r²SCAN+rVV10 run on a-ZnSnO3, reaction Zn-O + NH3 → Zn-NH2 + H-O of one molecule with one Zn-O bond, at one 1.91 Å bond picked as typical, with the attacked Zn bonded to 4 O, and the leaving O to 2 Zn and 1 Sn at angles of 103° and 117° to the bond, in the product (remark: a learned potential made the glass; other bonds change too) finished: Zn···O separation of the attacked centre and the leaving atom = 3.41 angstrom, Zn···N separation of the attacked centre and the guest molecule's N = 1.95 angstrom, distance between the N of the molecule and the transferred H = 2.23 angstrom, O(leaving)–H(transferred) distance = 0.97 angstrom